compound & symmetry & theory & electronic density of states near the Fermi level (within about 0.4 eV) [states/eV per atom] \\
\hline
CuZr₂Hf & #123 & r²SCAN+SOC & 0.847 \\